Relaxed structures from a DFT study of interstitial O near the interface of HfSiO4 on Si(001)

They can include metastable forms and reference structures, such as a clean host or a free molecule. Learned potentials proposed many of the starting structures, and made any amorphous part.

A periodic cell (H8Hf38O177Si246), relaxed in HSE06:
469
Lattice="10.8885 10.8885 0 -10.8885 10.8885 0 -1.2979 0.0441 32.6726" pbc="T T T"
O 1.209 3.954 0.115
O 3.602 6.835 0.105
O 1.215 14.842 0.098
O 3.618 17.694 0.116
O 9.254 12.324 0.171
O -1.617 12.373 0.191
Si -5.387 10.061 0.304
Si 4.843 16.645 0.443
Si 0.251 5.237 0.481
Si 4.827 5.784 0.458
Si 5.628 10.255 0.459
Si 0.295 16.152 0.472
Si -3.465 8.631 0.599
Si 7.431 8.672 0.649
O -5.026 11.628 0.623
Si 8.113 13.399 0.641
Si 2.549 7.938 0.737
Si 10.345 11.234 0.717
Si -0.539 11.259 0.714
Si -2.676 13.525 0.676
Si 2.565 18.803 0.731
Si 2.291 2.902 0.778
Si 2.284 13.781 0.766
Si -1.556 4.188 1.745
Si -4.427 6.866 1.8
Si 6.453 6.891 1.808
Si 6.491 12.137 1.773
Si -1.483 15.165 1.768
Si 3.838 4.185 1.935
Si -7.058 9.491 1.882
Si 3.846 9.539 1.866
Si -1.736 9.602 1.88
Si 9.183 9.584 1.915
Si -4.281 12.377 1.899
Si 3.856 15.038 1.915
Si 1.05 1.417 2.053
Si 1.095 6.752 2.074
Si 1.048 12.314 2.065
Si 1.126 17.635 2.074
Si -2.992 5.496 3.104
Si -2.984 16.418 3.113
Si -0.35 8.206 3.22
Si -8.404 10.897 3.238
Si 2.475 10.897 3.245
Si 5.202 13.578 3.165
Si -5.703 13.668 3.244
Si -0.316 19.08 3.236
Si -0.303 2.852 3.298
Si -5.754 8.141 3.293
Si 5.126 8.166 3.295
Si -3.034 10.94 3.308
Si 7.854 10.932 3.3
Si -0.289 13.762 3.308
Si 2.495 5.459 3.404
Si 2.524 16.327 3.393
Si -4.303 15.039 4.55
Si 6.571 14.981 4.506
Si -1.695 6.836 4.569
Si -4.394 9.544 4.627
Si 1.074 9.543 4.571
Si 6.501 9.547 4.633
Si -7.079 12.292 4.596
Si -1.656 12.344 4.615
Si 3.815 12.284 4.588
Si 9.229 12.328 4.613
Si -1.682 17.736 4.586
Si 1.096 20.431 4.579
Si 1.08 4.116 4.694
Si 3.82 6.851 4.712
Si 1.1 15.009 4.702
Si 3.835 17.719 4.713
Si -0.267 0.046 5.925
Si -0.27 10.942 5.925
Si 2.443 2.726 5.994
Si -3.006 2.782 5.966
Si -5.66 5.432 5.955
Si -0.313 5.507 5.965
Si 5.22 5.471 5.974
Si -3.023 8.184 5.969
Si 2.416 8.219 5.994
Si 7.871 8.191 5.98
Si -5.739 10.928 5.971
Si 5.148 10.926 5.973
Si 2.457 13.611 5.995
Si -3.003 13.682 5.976
Si -0.302 16.395 5.971
Si 2.433 19.098 5.993
Si -1.647 4.132 7.337
Si -4.352 6.811 7.349
Si 1.054 6.851 7.323
Si -7.096 9.575 7.347
Si -1.634 9.568 7.279
Si 3.786 9.577 7.348
Si 9.26 9.571 7.288
Si -9.812 12.259 7.343
Si -4.367 12.297 7.306
Si 1.081 12.26 7.341
Si 6.522 12.294 7.307
Si -7.061 14.998 7.305
Si -1.638 15.023 7.345
Si 3.833 14.991 7.31
Si 1.062 17.741 7.327
Si -4.351 17.719 7.366
Si 2.444 5.481 8.64
Si -3.001 10.917 8.641
Si 7.888 10.919 8.645
Si 2.449 16.366 8.642
Si -0.285 2.754 8.686
Si -2.994 5.471 8.724
Si -5.732 8.189 8.689
Si -0.292 8.218 8.669
Si 5.152 8.2 8.699
Si -8.455 10.918 8.72
Si 2.433 10.92 8.724
Si -0.278 13.642 8.689
Si 5.178 13.646 8.678
Si -5.714 13.65 8.673
Si -2.992 16.363 8.727
Si -0.287 19.106 8.673
Si -1.67 1.385 10.025
Si 1.108 4.124 10.015
Si -7.112 6.828 10.038
Si 3.773 6.829 10.038
Si -1.632 6.864 10.043
Si -4.343 9.559 10.026
Si 6.545 9.565 10.033
Si -7.063 12.3 10.03
Si -1.669 12.271 10.021
Si 3.827 12.299 10.034
Si 1.112 15.012 10.018
Si -1.63 17.753 10.046
Si -4.373 4.104 10.067
Si -9.821 9.54 10.059
Si 1.065 9.538 10.057
Si -4.374 14.993 10.064
Si -3.036 2.711 11.418
Si -5.745 5.481 11.403
Si -0.25 5.497 11.362
Si -8.463 8.176 11.426
Si -3 8.2 11.416
Si 2.424 8.177 11.427
Si -11.205 10.906 11.373
Si -5.702 10.933 11.374
Si -0.317 10.905 11.373
Si 5.186 10.936 11.383
Si -3.035 13.598 11.414
Si -8.395 13.679 11.38
Si 2.496 13.679 11.383
Si -5.747 16.37 11.401
Si -0.249 16.385 11.363
Si -3.001 19.09 11.418
Si -9.784 12.278 12.622
Si 1.105 12.276 12.622
Si -1.638 15.015 12.649
Si -1.638 4.127 12.652
Si -7.053 9.566 12.707
Si 3.834 9.565 12.709
Si -4.391 6.841 12.754
Si 1.072 6.811 12.811
Si -1.657 9.567 12.791
Si -4.4 12.251 12.832
Si 6.489 12.253 12.839
Si -7.057 15.018 12.816
Si 3.834 15.019 12.819
Si -4.393 17.729 12.753
Si 1.073 17.7 12.812
Si -1.657 20.457 12.792
Si -0.232 2.765 13.917
Si -0.231 13.654 13.915
Si -3.031 5.411 14.03
Si -8.442 10.939 13.99
Si 2.446 10.939 13.993
Si -3.033 16.298 14.027
Si -0.319 8.18 14.147
Si -5.717 8.254 14.129
Si 5.17 8.251 14.13
Si -0.319 19.069 14.147
Si 2.471 5.482 14.192
Si -3.044 10.869 14.198
Si 7.845 10.869 14.201
Si -5.734 13.641 14.228
Si 5.155 13.643 14.233
Si 2.471 16.371 14.193
Si -1.579 1.455 15.274
Si -1.579 12.342 15.269
Si 1.058 4.044 15.4
Si -1.797 6.833 15.415
Si -9.735 9.567 15.374
Si 1.153 9.566 15.376
Si 1.058 14.932 15.4
Si -1.8 17.721 15.412
Si -7.027 6.88 15.529
Si 3.86 6.879 15.531
Si -7.219 12.28 15.49
Si 3.671 12.279 15.493
Si -4.277 4.081 15.557
Si -4.278 14.967 15.553
Si -4.366 9.496 15.673
Si 6.523 9.493 15.673
Si -0.498 5.307 16.563
Si -11.019 11.086 16.568
Si -0.133 11.085 16.566
Si -0.501 16.195 16.559
Si -5.259 5.883 16.689
Si -5.26 16.767 16.689
Si -2.527 2.972 16.784
Si -8.151 8.533 16.803
Si 2.737 8.533 16.807
Si -5.996 10.795 16.812
Si 4.893 10.791 16.813
Si -2.527 13.858 16.78
Si -3.558 7.549 16.874
Si -8.882 13.334 16.867
Si 2.005 13.332 16.867
Si -3.56 18.434 16.875
O -1.521 4.204 17.221
O -1.523 15.091 17.218
O -9.988 12.157 17.323
O 0.897 12.157 17.321
O -7.049 9.65 17.508
O 3.841 9.648 17.507
H -0.905 10.341 17.591
H -0.899 21.227 17.592
O 0.311 6.183 17.66
O 0.305 17.076 17.654
O -2.687 2.063 18.097
H -5.642 5.521 18.075
O -5.542 11.705 18.103
O 5.351 11.696 18.106
O -2.684 12.945 18.09
H -5.643 16.402 18.074
O -8.81 8.204 18.262
O 2.077 8.207 18.266
O -8.535 13.861 18.354
O 2.352 13.857 18.355
O -3.252 7.54 18.484
O -3.255 18.424 18.486
Hf 0.587 7.166 19.295
Hf 0.579 18.057 19.289
O -7.74 11.538 19.617
O 3.15 11.533 19.617
Si -6.109 11.89 19.6
Si 4.78 11.886 19.601
O -0.97 8.559 19.761
O -11.224 11.337 19.823
O -0.326 11.337 19.823
O -0.98 19.446 19.764
Hf -7.698 9.419 19.87
Hf 3.195 9.417 19.885
Hf -2.061 12.612 19.947
Hf -2.065 1.726 19.953
O -1.073 5.885 20.005
Hf -9.369 12.997 19.982
Hf 1.518 12.992 19.983
O -1.08 16.773 20
O -6.75 7.734 20.084
O 4.151 7.734 20.07
O -0.123 14.144 20.144
O -0.121 3.258 20.151
O -5.806 13.337 20.222
O 5.083 13.336 20.216
O 4.331 15.936 20.24
O 1.951 6.254 20.305
O -9.625 9.223 20.306
O 1.269 9.22 20.32
O -3.394 11.282 20.296
O 7.492 11.283 20.303
O -6.549 15.94 20.253
O 1.94 17.137 20.295
O -2.563 3.643 20.45
Hf -2.643 7.292 20.352
O -2.567 14.527 20.435
Hf -2.652 18.177 20.356
Si -0.23 9.843 20.493
O -5.694 10.538 20.46
O 5.192 10.537 20.47
Si -0.236 20.732 20.491
Si -1.174 4.391 20.72
Si 3.516 6.377 20.723
Si -1.18 15.276 20.709
Si 3.503 17.255 20.719
Si -6.644 14.512 21.004
Si 4.243 14.51 20.997
O -8.184 14.069 21.084
O 2.704 14.064 21.084
O -3.29 8.988 21.259
O 7.586 8.984 21.264
Si -4.272 10.359 21.43
Si 6.614 10.36 21.438
O -3.832 6.228 21.649
O -3.84 17.115 21.66
O -9.511 11.841 21.875
O 1.379 11.838 21.88
O -7.731 9.763 22.035
O -1.568 1.652 22.104
O 3.16 9.76 22.051
O -0.621 9.904 22.052
O -1.57 12.541 22.1
O -0.619 20.79 22.052
O -0.93 4.735 22.292
O -7.29 6.567 22.297
O 3.615 6.593 22.3
O -1.598 7.36 22.342
O -0.943 15.616 22.282
O -1.604 18.245 22.339
O -5.989 14.765 22.498
O 4.906 14.763 22.487
O -5.152 9.237 22.582
O 5.731 9.24 22.604
O -3.98 11.447 22.649
Si -8.235 11.182 22.7
Si 2.653 11.181 22.71
O 6.91 11.446 22.655
O -7.075 12.24 22.923
O 3.816 12.239 22.922
Si -2.879 12.549 23.116
Si 8.012 12.547 23.122
Si -1.232 6.037 23.216
Hf -3.544 8.002 23.181
Si -1.236 16.918 23.207
Hf -3.548 18.887 23.188
Hf -4.334 5.036 23.314
Hf -6.761 8.188 23.294
Hf 4.125 8.194 23.333
Hf -11.084 11.28 23.303
Hf -0.196 11.279 23.305
Hf -4.338 15.923 23.328
O -3.56 3.097 23.366
O -3.563 13.987 23.365
O -5.157 6.957 23.867
O 5.732 6.958 23.892
O -2.642 5.898 24.045
O -8.8 7.975 24.028
O 2.083 7.979 24.039
O -2.64 16.781 24.048
O -9.059 10.889 24.078
O 1.831 10.894 24.09
O 0.038 6.184 24.177
Hf -6.33 13.566 24.198
Hf 4.567 13.567 24.191
O 0.047 17.056 24.151
O -1.992 11.88 24.345
O 8.9 11.873 24.346
O -3.049 9.127 24.658
O 7.851 9.12 24.66
Si 1.33 6.813 24.893
O -0.252 10.028 24.945
Si 1.329 17.692 24.874
O -5.243 12.189 25.032
O 5.651 12.186 25.022
O -0.244 20.917 24.95
O -6.903 9.23 25.109
O -5.266 4.375 25.154
O 2.417 5.656 25.241
O 3.954 9.216 25.175
O -5.271 15.255 25.171
O 2.424 16.547 25.23
O -7.888 14.003 25.326
O 3.005 14.003 25.313
Hf -9.171 9.421 25.693
Hf 1.721 9.434 25.723
Hf -2.043 10.316 25.794
Hf 8.851 10.31 25.801
Si 2.515 4.373 26.221
O 0.939 7.682 26.198
Si 2.519 15.262 26.207
O 0.914 18.566 26.168
Si -6.362 9.244 26.634
Si -5.01 11.965 26.59
Si 5.903 11.977 26.579
Si 4.502 9.269 26.702
O -3.478 11.535 26.928
O 7.445 11.573 26.905
O 1.065 15.133 26.93
O -1.052 1.149 26.957
O 1.065 4.24 26.95
O -5.238 8.141 27.002
O -1.095 12.058 26.97
O 5.595 8.137 27.072
O -5.873 10.708 27.079
O 5.074 10.714 27.092
Hf -5.177 4.409 27.2
O -9.673 10.614 27.216
O 1.16 10.631 27.205
Hf -5.191 15.289 27.217
O -5.276 13.359 27.325
O 5.62 13.371 27.304
O -7.746 9.025 27.433
O -1.907 9.177 27.409
O 3.583 15.47 27.443
O -1.934 20.061 27.42
O 3.129 9.129 27.527
O -7.309 15.472 27.457
O -3.259 4.694 27.728
O -3.273 15.59 27.725
Si -10.681 11.632 27.829
Si 0.174 11.657 27.83
O -9.771 12.87 28.426
O 1.105 12.887 28.409
O -5.698 6.115 28.596
Si -5.094 7.623 28.559
Si 5.757 7.63 28.627
Hf -2.512 11.971 28.688
Hf 8.403 11.977 28.673
O -5.72 17.003 28.653
Hf 0.595 4.066 28.794
Hf 0.589 14.971 28.774
O -1.325 3.191 28.885
Si -2.426 8.881 28.898
O -1.33 14.094 28.877
Si -2.455 19.781 28.916
Si -2.244 4.581 28.98
O -3.519 7.671 28.956
Si -2.248 15.481 28.968
O -0.93 16.491 29.04
O -3.551 18.575 28.995
O -0.923 5.586 29.067
O -7.412 11.655 29.118
O 3.511 11.716 29.071
O -11.492 11.156 29.183
O -0.618 11.185 29.197
O -6.013 8.529 29.498
Hf -7.623 9.666 29.546
O -3.064 10.248 29.47
O 7.806 10.273 29.463
O 4.854 8.531 29.594
Si -8.614 12.545 29.628
Si 2.286 12.566 29.583
O -5.633 14.681 29.585
O 5.254 14.691 29.557
O 1.612 16.588 29.628
Hf 3.673 5.009 29.729
O 1.608 5.687 29.662
Hf 3.322 9.769 29.69
Hf 3.675 15.906 29.699
O -1.109 8.491 29.83
O -9.393 8.739 29.802
O -3.704 12.962 29.827
O 7.18 12.962 29.785
O 1.585 8.771 29.934
O -8.484 14.163 29.905
O 2.396 14.179 29.887
O -1.155 19.385 29.859
O -3.164 4.547 30.322
O -3.159 15.452 30.314
Si -4.333 3.394 30.433
Hf 0.165 7.001 30.405
Hf 0.157 17.906 30.358
Si -4.321 14.297 30.457
O 1.556 11.539 30.612
O -9.384 11.576 30.674
Hf -10.726 10.088 30.767
Hf 0.161 10.09 30.755
O -7.262 9.897 31.497
O 3.955 5.378 31.615
O 3.843 10.259 31.583
O 3.963 16.262 31.589
O -0.945 6.095 31.742
O -0.924 16.997 31.73
H -4.258 8.198 31.955
H 6.566 8.314 31.957
O -4.713 14.146 32.008
O 6.132 14.079 31.969
O 0.466 19.305 32.038
O 0.401 8.421 32.068
O -11.968 10.749 32.077
O -1.055 10.795 32.074
H 1.675 13.12 32.338
H -9.187 13.155 32.351

A periodic cell (H8Hf38O177Si246, charge -1, net moment 1 μB), relaxed in HSE06:
469
Lattice="10.8885 10.8885 0 -10.8885 10.8885 0 -1.2979 0.0441 32.6726" pbc="T T T"
O 1.188 14.817 0.111
O 3.596 17.703 0.104
O 1.077 4.022 0.19
O 3.539 6.694 0.153
O -1.629 12.321 0.154
O 9.24 12.315 0.173
Si 4.834 5.693 0.396
Si -5.242 10.227 0.434
O -5.848 13.264 0.444
Si 0.162 5.323 0.529
Si 5.618 10.223 0.474
Si 0.253 16.12 0.471
Si 4.825 16.661 0.462
Si 2.118 2.844 0.63
Si -2.761 13.416 0.609
Si 8.097 13.386 0.648
Si -3.461 8.645 0.659
Si 7.396 8.615 0.665
Si -0.551 11.228 0.715
Si 10.333 11.22 0.718
Si 2.562 18.823 0.744
Si 2.549 7.87 0.76
Si 2.267 13.77 0.783
Si -6.681 14.466 1.307
Si -4.718 12.384 1.373
Si -1.614 4.201 1.765
Si 6.4 6.834 1.817
Si -4.455 6.88 1.827
Si 6.475 12.117 1.774
Si -1.554 15.072 1.756
Si -7.032 9.54 1.864
Si 3.841 9.489 1.871
Si -1.749 9.613 1.928
Si 9.16 9.556 1.895
Si 3.837 15.039 1.922
Si 1.001 1.413 2.073
Si 1.099 6.733 2.138
Si 1.029 12.293 2.07
Si 1.104 17.625 2.068
Si -3.039 5.493 3.131
Si -3.012 16.374 3.105
Si -8.425 10.896 3.233
Si 2.457 10.861 3.238
Si -3.136 10.999 3.237
Si 5.182 13.564 3.165
Si -0.34 19.065 3.234
Si -0.335 2.865 3.309
Si 2.578 5.304 3.269
Si 5.107 8.122 3.314
Si -5.781 8.162 3.305
Si -0.36 8.202 3.25
Si 7.841 10.909 3.295
Si -5.699 13.584 3.283
Si -0.32 13.734 3.312
Si 2.496 16.32 3.398
Si -4.332 15.009 4.549
Si 6.537 14.969 4.521
Si -1.717 6.83 4.58
Si 1.058 9.53 4.59
Si 6.483 9.523 4.629
Si -4.403 9.569 4.611
Si -7.115 12.273 4.62
Si -1.715 12.319 4.589
Si 3.793 12.26 4.578
Si 9.205 12.32 4.609
Si -1.709 17.708 4.572
Si 1.074 20.423 4.57
Si 1.093 4.134 4.654
Si 3.763 6.77 4.659
Si 1.073 14.99 4.696
Si 3.808 17.72 4.712
Si -0.305 10.935 5.915
Si 10.6 10.926 5.92
Si 2.405 2.726 5.992
Si -0.322 5.49 5.953
Si 5.188 5.454 5.96
Si -3.048 8.187 5.964
Si 2.408 8.177 5.974
Si 7.854 8.169 5.974
Si -5.764 10.911 5.98
Si 5.132 10.907 5.967
Si 2.435 13.594 5.986
Si -3.022 13.666 5.976
Si 7.858 13.656 5.97
Si 5.197 16.316 5.958
Si -0.325 16.38 5.967
Si 2.405 19.092 5.995
Si 1.052 1.363 7.342
Si -1.661 4.121 7.329
Si -4.373 6.807 7.344
Si 1.035 6.837 7.317
Si 3.768 9.55 7.332
Si -1.655 9.559 7.278
Si 9.241 9.555 7.281
Si 1.054 12.248 7.333
Si -4.389 12.285 7.308
Si 6.499 12.278 7.307
Si -7.084 14.984 7.301
Si -1.658 15.009 7.343
Si 3.806 14.978 7.307
Si 1.037 17.729 7.324
Si 6.511 6.811 7.354
Si -7.117 9.559 7.353
Si 2.426 5.469 8.637
Si -3.02 10.908 8.641
Si 7.87 10.905 8.641
Si 2.427 16.355 8.64
Si -0.306 2.744 8.686
Si -3.011 5.462 8.715
Si -5.752 8.176 8.693
Si -0.308 8.207 8.663
Si 5.137 8.187 8.693
Si -8.475 10.911 8.719
Si 2.415 10.903 8.707
Si -5.735 13.64 8.673
Si -0.295 13.632 8.688
Si 5.157 13.635 8.675
Si -3.013 16.352 8.721
Si -0.307 19.096 8.671
Si -1.69 1.374 10.022
Si 1.091 4.113 10.013
Si -7.131 6.814 10.039
Si 3.757 6.818 10.034
Si -1.649 6.853 10.037
Si -4.361 9.549 10.026
Si 6.527 9.552 10.03
Si -7.081 12.29 10.03
Si -1.686 12.262 10.02
Si 3.805 12.285 10.026
Si 1.093 15.002 10.019
Si -1.65 17.743 10.043
Si -4.39 4.094 10.06
Si -9.838 9.53 10.057
Si 1.049 9.528 10.05
Si -4.392 14.983 10.062
Si -3.052 2.703 11.414
Si -5.76 5.471 11.401
Si -0.266 5.489 11.359
Si -8.479 8.168 11.425
Si -3.014 8.191 11.414
Si 2.409 8.169 11.422
Si -11.221 10.898 11.372
Si -5.718 10.925 11.374
Si -0.33 10.897 11.369
Si 5.17 10.927 11.377
Si -3.05 13.591 11.412
Si -8.41 13.672 11.38
Si 2.481 13.669 11.38
Si -5.761 16.363 11.399
Si -0.266 16.378 11.362
Si -3.016 19.081 11.417
Si -1.653 4.119 12.649
Si -9.799 12.27 12.622
Si 1.09 12.269 12.621
Si -1.653 15.007 12.65
Si -7.068 9.557 12.706
Si 3.82 9.557 12.706
Si -4.405 6.832 12.752
Si 1.059 6.804 12.808
Si -1.669 9.56 12.788
Si -4.414 12.244 12.831
Si 6.473 12.246 12.835
Si -7.07 15.012 12.815
Si 3.82 15.009 12.817
Si -4.406 17.721 12.753
Si 1.059 17.692 12.81
Si -1.671 20.449 12.79
Si -0.245 2.76 13.916
Si -0.243 13.648 13.915
Si -3.043 5.404 14.03
Si -8.455 10.933 13.99
Si 2.435 10.933 13.992
Si -3.044 16.293 14.029
Si -5.729 8.246 14.127
Si -0.329 8.175 14.145
Si 5.159 8.247 14.128
Si -0.33 19.063 14.146
Si 2.46 5.478 14.19
Si -3.055 10.863 14.196
Si 7.832 10.864 14.198
Si -5.745 13.637 14.228
Si 5.144 13.637 14.232
Si 2.461 16.365 14.191
Si -1.592 1.45 15.273
Si -1.591 12.337 15.271
Si 1.048 4.04 15.398
Si -1.807 6.828 15.414
Si -9.746 9.561 15.375
Si 1.143 9.56 15.376
Si 1.048 14.928 15.399
Si -1.808 17.716 15.414
Si -7.037 6.875 15.53
Si 3.85 6.875 15.531
Si -7.228 12.275 15.489
Si 3.661 12.274 15.491
Si -4.287 4.075 15.559
Si -4.288 14.963 15.557
Si -4.375 9.489 15.67
Si 6.513 9.489 15.672
Si -0.505 5.305 16.564
Si -11.03 11.081 16.567
Si -0.142 11.081 16.566
Si -0.506 16.193 16.563
Si -5.267 5.879 16.69
Si -5.268 16.766 16.69
Si -2.534 2.969 16.786
Si -8.158 8.532 16.804
Si 2.731 8.533 16.805
Si -6.002 10.791 16.809
Si 4.887 10.791 16.811
Si -2.534 13.857 16.783
Si -3.565 7.545 16.875
Si -8.891 13.329 16.864
Si 1.997 13.328 16.865
Si -3.566 18.432 16.876
O -1.529 4.202 17.222
O -1.529 15.091 17.22
O -9.998 12.154 17.317
O 0.89 12.154 17.317
O -7.055 9.649 17.508
O 3.834 9.649 17.51
H -0.91 10.34 17.596
H -0.909 21.228 17.596
O 0.305 6.181 17.661
O 0.304 17.071 17.66
O -2.685 2.062 18.102
H -5.65 5.518 18.076
O -5.54 11.698 18.1
O 5.35 11.697 18.103
O -2.683 12.949 18.098
H -5.652 16.403 18.076
O -8.815 8.206 18.265
O 2.073 8.206 18.266
O -8.542 13.854 18.352
O 2.348 13.852 18.353
O -3.253 7.54 18.485
O -3.254 18.426 18.487
Hf 0.588 7.166 19.294
Hf 0.585 18.055 19.293
O -7.734 11.539 19.618
O 3.157 11.538 19.621
Si -6.103 11.891 19.598
Si 4.788 11.89 19.601
O -0.965 8.563 19.763
O -11.209 11.342 19.827
O -0.316 11.341 19.827
O -0.968 19.452 19.764
Hf -7.692 9.423 19.878
Hf 3.199 9.422 19.882
Hf -2.054 1.729 19.956
O -1.073 5.889 20.006
Hf -2.051 12.617 19.952
Hf -9.364 12.997 19.988
Hf 1.527 12.997 19.991
O -1.073 16.776 20.005
O -6.738 7.739 20.069
O 4.153 7.737 20.065
O -0.114 3.264 20.154
O -5.799 13.342 20.211
O 5.091 13.342 20.214
O -0.111 14.152 20.152
O -6.545 15.943 20.249
O 4.342 15.944 20.245
O 1.954 6.256 20.304
O -9.616 9.225 20.318
O 1.276 9.223 20.322
O -3.384 11.289 20.299
O 7.505 11.286 20.303
O 1.952 17.145 20.302
Hf -2.643 7.298 20.354
O -2.555 14.532 20.447
Hf -2.644 18.183 20.355
O -2.558 3.645 20.45
Si -0.222 9.846 20.496
O -5.685 10.546 20.467
O 5.204 10.544 20.47
Si -0.226 20.735 20.496
Si -1.171 4.395 20.721
Si 3.52 6.379 20.72
Si -1.168 15.282 20.719
Si 3.517 17.268 20.72
Si -6.635 14.515 21
Si 4.255 14.517 20.999
O -8.175 14.071 21.084
O 2.717 14.071 21.086
O -3.289 8.995 21.261
O 7.599 8.991 21.264
Si -4.264 10.37 21.436
Si 6.625 10.366 21.44
O -3.828 6.238 21.654
O -3.828 17.122 21.653
O -9.499 11.843 21.883
O 1.395 11.843 21.884
O -7.718 9.768 22.043
O 3.174 9.767 22.047
O -1.556 1.658 22.106
O -0.609 9.906 22.055
O -1.549 12.543 22.1
O -0.612 20.796 22.056
O -0.926 4.742 22.292
O -7.268 6.592 22.296
O 3.625 6.596 22.296
O -1.593 7.369 22.337
O -0.923 15.627 22.291
O -1.59 18.253 22.338
O -5.972 14.764 22.49
O 4.919 14.772 22.488
O 5.746 9.249 22.603
O -5.144 9.253 22.598
Si -8.223 11.187 22.709
Si 2.671 11.187 22.713
O -3.961 11.458 22.652
O 6.924 11.455 22.654
O -7.062 12.246 22.919
O 3.833 12.245 22.93
Si -2.856 12.556 23.119
Si 8.025 12.556 23.125
Si -1.225 6.048 23.212
Hf -3.536 8.014 23.187
Si -1.221 16.931 23.213
Hf -3.532 18.895 23.191
Hf -4.324 5.046 23.326
Hf -6.752 8.202 23.32
Hf 4.142 8.199 23.328
Hf -11.07 11.281 23.312
Hf -0.177 11.279 23.311
Hf -4.321 15.923 23.321
O -3.546 3.108 23.365
O -3.526 14.001 23.358
O -5.144 6.971 23.88
O 5.746 6.967 23.885
O -2.631 5.91 24.047
O -8.793 7.993 24.027
O 2.101 7.986 24.034
O -2.63 16.796 24.046
O -9.04 10.899 24.091
O 1.849 10.897 24.092
O 0.047 6.2 24.167
Hf -6.325 13.577 24.199
Hf 4.592 13.578 24.193
O 0.054 17.08 24.165
O -1.969 11.883 24.347
O 8.914 11.886 24.351
O -3.025 9.133 24.66
O 7.869 9.132 24.658
Si 1.342 6.819 24.883
O -0.23 10.027 24.95
Si 1.348 17.709 24.878
O -5.214 12.208 25.01
O 5.699 12.211 25.015
O -0.232 20.922 24.951
O -5.264 15.269 25.142
O -5.248 4.393 25.16
O 2.42 5.653 25.216
O -6.906 9.216 25.154
O 3.976 9.229 25.161
O 2.443 16.556 25.212
O -7.891 14.003 25.32
O 3.035 14.016 25.318
Hf -9.14 9.434 25.729
Hf 1.749 9.433 25.727
Hf -2.018 10.319 25.803
Hf 8.869 10.319 25.806
Si 2.521 4.381 26.211
O 0.956 7.683 26.192
Si 2.547 15.28 26.203
O 0.958 18.57 26.187
Si -4.969 11.99 26.57
Si 5.92 11.998 26.577
Si -6.361 9.272 26.684
Si 4.525 9.298 26.689
O -3.434 11.572 26.909
O 7.443 11.552 26.923
O 1.095 15.145 26.923
O -1.057 1.167 26.976
O 1.079 4.26 26.956
O -1.048 12.052 26.967
O -5.251 8.154 27.056
O 5.668 8.216 27.052
O -5.811 10.728 27.062
O 5.032 10.769 27.07
Hf -5.164 4.435 27.218
O -9.702 10.625 27.218
O 1.206 10.639 27.205
Hf -5.158 15.319 27.198
O -5.249 13.389 27.287
O 5.652 13.397 27.298
O -1.903 9.183 27.42
O -7.287 15.494 27.424
O 3.607 15.504 27.439
O -1.891 20.068 27.419
O -7.741 9.117 27.492
O 3.159 9.108 27.512
O -3.248 4.714 27.75
O -3.226 15.623 27.658
Si -10.681 11.656 27.847
Si 0.218 11.657 27.838
O -9.747 12.888 28.419
O 1.138 12.895 28.416
O -5.69 6.141 28.65
Si -5.099 7.656 28.617
Si 5.805 7.663 28.595
O -5.697 17.048 28.572
Hf -2.468 11.989 28.674
Hf 8.407 11.978 28.689
Hf 0.606 4.078 28.803
O -1.292 14.124 28.835
Hf 0.625 14.984 28.769
O -1.318 3.191 28.897
Si -2.412 8.901 28.919
Si -2.202 15.521 28.906
Si -2.41 19.778 28.912
Si -2.238 4.579 29.004
O -3.517 7.704 28.996
O -0.879 16.52 29.007
O -3.504 18.571 28.977
O -0.921 5.584 29.095
O -7.313 11.726 29.065
O 3.529 11.721 29.1
O -11.482 11.193 29.21
O -0.579 11.186 29.2
O -3.039 10.281 29.473
O 7.84 10.26 29.47
O -5.588 14.743 29.515
O -6.012 8.565 29.558
O 4.908 8.559 29.571
Si -8.543 12.569 29.581
Si 2.305 12.578 29.608
O 5.262 14.698 29.553
O 1.64 16.596 29.643
Hf 3.695 5.054 29.672
O 1.606 5.697 29.664
Hf -7.573 9.775 29.683
Hf 3.355 9.768 29.696
Hf 3.692 15.93 29.726
O -1.09 8.504 29.84
O -3.668 13.018 29.759
O 7.17 12.953 29.788
O -1.1 19.391 29.846
O -9.311 8.743 29.91
O 1.613 8.796 29.926
O -8.452 14.185 29.882
O 2.419 14.193 29.896
O -3.119 15.515 30.241
O -3.162 4.532 30.341
Si -4.337 3.386 30.441
Hf 0.153 6.999 30.441
Si -4.274 14.359 30.392
Hf 0.195 17.904 30.396
O -9.261 11.474 30.557
O 1.563 11.572 30.644
Hf -10.708 10.083 30.766
Hf 0.197 10.094 30.773
O 4.023 5.537 31.503
O -7.074 10.135 31.572
O 3.844 10.234 31.591
O 3.972 16.271 31.613
O -0.911 16.969 31.725
O -1.01 6.152 31.766
O -4.624 14.21 31.936
H -4.313 8.252 31.98
H 6.529 8.27 31.967
H -9.825 13.059 32.037
O 6.114 14.061 31.97
O 0.454 8.399 32.067
O -11.931 10.782 32.081
O -1.04 10.751 32.094
O 0.422 19.31 32.07
H 1.67 13.117 32.359
